First-principles data

the study of doping limits (r2SCAN, against HSE06's band edges) predicts that InNaS2 [R-3m] has a VBM-referenced Fermi energy at the hole-doping limit of 0.56 eV, an E_CBM − E_pin for n-type doping of 0.18 eV and a larger of the doping-limit offsets EC − E_lim(n) and E_lim(p) − EV of 0.56 eV.
r2SCAN gives a V_O^× center in TaLi5O5 [C2/m] (O-rich) a defect formation enthalpy ΔHf of 6.60 eV.
r2SCAN+rVV10 predicts that InPb5Cs6Br18 [P1] has a calculated minimum direct band gap of 2.27 eV.
DD-r2SCANH with spin-orbit coupling gives La3Si6N11 [P4bm] a calculated electronic band gap of 4.91 eV.
r2SCAN+rVV10 predicts that NbKSe2 [P6_3/mmc] has a density of 5.33 g/cm3, a formation energy with respect to competing phases of 7 meV atom⁻¹ and an atomization energy per atom of 4.47 eV per atom.
PBEsol gives the WZr15O9N16 (40-41) surface [R3] a surface energy σ of 1.29 J m-2.
r2SCAN predicts that BaSi2B2O8 [Pnma] has a rigidity modulus of 60 GPa and a Young's modulus of 142 GPa.
r2SCAN+rVV10 predicts that TaRbI2Br4 [Ama2] has a density of 4.53 g/cm3, a formation energy with respect to competing phases of 33 meV atom⁻¹ and an atomization energy per atom of 3.36 eV per atom.
r2SCAN predicts that BeNb4S4 [I4/mcm] (no spin) has a density of 3.61 g/cm3, an atomization energy per atom of 5.52 eV per atom and a density of states at the Fermi level of 0.72 per eV per atom.
r2SCAN gives SnMg3N [Pm-3m] a rigidity modulus of 34 GPa and a Young's modulus of 89 GPa.
r2SCAN gives Li2Sc3Zr5N9 [P2/m] a bulk elastic modulus of 207 GPa.
r2SCAN+U+rVV10 predicts that TiVO4 [C2/m] has a calculated minimum direct band gap of 1.26 eV.
r2SCAN gives the AlScCa2O5 (101) surface [Pnma] a surface energy σ of 1.38 J m-2.
r2SCAN predicts that the orthorhombic beryllium silicon nitride (100) surface [Pna2_1] has a surface energy σ of 2.60 J m-2.
HSE06 predicts that LiLa7Ni8O32 [P1] has a density of 5.20 g/cm3 and a formation energy with respect to competing phases of 231 meV atom⁻¹.
r2SCAN+U gives Fe5Ca6Ge5O24 [I4_1/a] a density of 4.47 g/cm3 and a formation energy with respect to competing phases of 9 meV atom⁻¹.